HSE run on Ba3O4Zn (I4/mcm) finished: calculated band gap = 2.33 eV
r2SCAN+rVV10 run on Ag2HgSiTe3Se (Cm), neutral Se vacancy, Se-rich finished: defect formation energy = 1.72 eV